Calculated properties

Crystal & Space group & System & Method & Average outward breathing displacement of the defect's nearest neighbours [Å] & Maximum host-atom displacement Δr_max [Å] \\
\hline
monoclinic Be₅CdO₆ & Cm & neutral Be vacancy (VBe) (site 3 of 5), simulation box of 36 atoms & DFT-LDA & 0.317 & 0.637 \\